Simulation summary

1. beta-Ga2O3 (space group C2/m), C on O's site next to C on O's site, charge -1, at a 3-fold site of O, Ci but nearly C2h symmetry, atom: one of the defect's two C, with 1 C and 3 Ga as neighbours: r2SCAN meta-GGA on-site IFC along the stiffest principal axis (rest of the lattice fixed) 32.5 eV/Å², middle eigenvalue of the on-site force-constant matrix with all other atoms held fixed 23.4 eV/Å², on-site IFC (softest axis, other atoms fixed) 16.9 eV/Å²
2. 4H-silicon carbide (space group P6$_3$mc), pair made of a hydrogen interstitial defect and carbon-site chlorine (H$_{i}$–Cl$_{C}$), 4H polytype, charge -1, C1 but nearly Cs symmetry, atom: the defect's H, with 4 Si as neighbours: r2SCAN meta-GGA on-site IFC along the stiffest principal axis (rest of the lattice fixed) 17.3 eV/Å², middle eigenvalue of the on-site force-constant matrix with all other atoms held fixed 7.19 eV/Å², on-site IFC (softest axis, other atoms fixed) 7.08 eV/Å², ΔZPE (H − D, harmonic approximation) 89 meV
3. monoclinic hafnium oxide (space group P2$_1$/c), pair made of hafnium-site strontium and oxygen-site nitrogen (Sr$_{Hf}$–N$_{O}$), charge -1, at a 3-fold site of O, C1 symmetry, atom: the defect's N, with 1 O, 3 Hf and 1 Sr as neighbours: r2SCAN meta-GGA on-site IFC along the stiffest principal axis (rest of the lattice fixed) 32.0 eV/Å², middle eigenvalue of the on-site force-constant matrix with all other atoms held fixed 16.4 eV/Å², on-site IFC (softest axis, other atoms fixed) 5.34 eV/Å²
4. β-silicon nitride, pair made of a hydrogen interstitial defect and silicon-site germanium (H$_{i}$–Ge$_{Si}$), charge -1, Cs symmetry, atom: the defect's H, with 1 N as neighbours: r2SCAN meta-GGA on-site IFC along the stiffest principal axis (rest of the lattice fixed) 43.5 eV/Å², middle eigenvalue of the on-site force-constant matrix with all other atoms held fixed 4.11 eV/Å², on-site IFC (softest axis, other atoms fixed) 0.84 eV/Å², ΔZPE (H − D, harmonic approximation) 87 meV
5. diamond cubic silicon, pair made of substitutional carbon and substitutional bismuth (C$_{Si}$–Bi$_{Si}$), charge -1, Cs but nearly C3v symmetry, atom: the defect's C, with 3 Si as neighbours: r2SCAN meta-GGA on-site IFC along the stiffest principal axis (rest of the lattice fixed) 21.3 eV/Å², middle eigenvalue of the on-site force-constant matrix with all other atoms held fixed 19.9 eV/Å², on-site IFC (softest axis, other atoms fixed) 3.63 eV/Å²
6. quartz (silica) (space group P3$_2$21), pair made of oxygen-site fluorine and silicon-site carbon (F$_{O}$–C$_{Si}$), charge +1, C1 symmetry, atom: the defect's F, with 1 Si as neighbours: r2SCAN meta-GGA on-site IFC along the stiffest principal axis (rest of the lattice fixed) 34.4 eV/Å², middle eigenvalue of the on-site force-constant matrix with all other atoms held fixed 4.16 eV/Å², on-site IFC (softest axis, other atoms fixed) 3.43 eV/Å²
7. HZO (HfZrO$_4$) (space group Pc), pair made of a hydrogen interstitial defect and hafnium-site aluminum (H$_{i}$–Al$_{Hf}$), polar orthorhombic phase, Hf and Zr in alternate (001) planes, charge 0, C1 symmetry, atom: the defect's H, with 1 O, 1 Zr and 1 Hf as neighbours: r2SCAN meta-GGA on-site IFC along the stiffest principal axis (rest of the lattice fixed) 42.6 eV/Å², middle eigenvalue of the on-site force-constant matrix with all other atoms held fixed 4.20 eV/Å², on-site IFC (softest axis, other atoms fixed) 1.33 eV/Å², ΔZPE (H − D, harmonic approximation) 89 meV
8. corundum (alumina), pair made of oxygen-site carbon and aluminum-site carbon (C$_{O}$–C$_{Al}$), charge -3, C1 symmetry, atom: the other of the defect's two C, with 1 C and 1 Al as neighbours: r2SCAN meta-GGA on-site IFC along the stiffest principal axis (rest of the lattice fixed) 83.5 eV/Å², middle eigenvalue of the on-site force-constant matrix with all other atoms held fixed 14.6 eV/Å², on-site IFC (softest axis, other atoms fixed) 10.3 eV/Å²
9. bixbyite In2O3 (space group Ia-3), C on O's site next to W on In's site, charge +1, C1 symmetry, atom: the defect's C, with 1 W, 3 In and 1 O as neighbours: r2SCAN meta-GGA on-site IFC along the stiffest principal axis (rest of the lattice fixed) 41.1 eV/Å², middle eigenvalue of the on-site force-constant matrix with all other atoms held fixed 9.81 eV/Å², on-site IFC (softest axis, other atoms fixed) 8.67 eV/Å²
10. wurtzite ZnO (space group P63mc), Cu on Zn's site next to F on O's site, charge +1, Cs symmetry, atom: the defect's F, with 3 Zn and 1 Cu as neighbours: r2SCAN meta-GGA on-site IFC along the stiffest principal axis (rest of the lattice fixed) 6.07 eV/Å², middle eigenvalue of the on-site force-constant matrix with all other atoms held fixed 5.85 eV/Å², on-site IFC (softest axis, other atoms fixed) 2.74 eV/Å²
11. IGZO (InGaZnO$_4$) (space group P2/m), pair made of an oxygen self-interstitial and gallium-site aluminum (O$_{i}$–Al$_{Ga}$), Ga and Zn ordered in rows, charge +1, C1 but nearly Cs symmetry, atom: the defect's O, with 1 O and 2 In as neighbours: r2SCAN meta-GGA (remark: a nearby empty level may soften the modes too much) on-site IFC along the stiffest principal axis (rest of the lattice fixed) 36.7 eV/Å², middle eigenvalue of the on-site force-constant matrix with all other atoms held fixed 6.87 eV/Å², on-site IFC (softest axis, other atoms fixed) 4.63 eV/Å²